Simulation summary

Calculations on a parallel bilayer of GaSe-type AlS on HfS2 in AbC BccB stacking (sites lettered from the bottom, anions in capitals, strained to a common lattice) with optB86b-vdW (remark: not checked against measurements) yield an energy relative to AbC AbbA stacking of 13.73 meV per unit cell, an interlayer spacing between the facing atomic planes of 3.143 Å, an electrostatic potential step (vacuum above minus below) of 27.3 mV, an interlayer shear mode of rigid layers of 14.5 cm-1 and an interlayer breathing mode of rigid layers of 36.8 cm-1.
Calculations on a bilayer of GaSe-type Ga2SeTe (Se-Ga-Ga-Te from the bottom) on SnSe2 in AbC BccB stacking (stacking sequence read from the bottom up, capital letters denote anions, lattice-matched by strain) with optB86b-vdW (remark: not checked against measurements; rough, as the gap is nearly or fully closed; sensitive to the choice of valence shells) yield an energy relative to AbC AbbA stacking of 12.31 meV per unit cell and an interlayer spacing between the facing atomic planes of 3.113 Å.
With rev-vdW-DF2, we obtain for a bilayer of GaSe-type GaInS2 (S-In-Ga-S from the bottom) on PtSe2 in AbC BccB stacking (stacking sequence read from the bottom up, capital letters denote anions, lattice-matched by strain) (remark: not checked against measurements; sensitive to the choice of valence shells) an energy relative to AbC AbbA stacking of 6.24 meV per unit cell and an interlayer spacing between the facing atomic planes of 3.041 Å.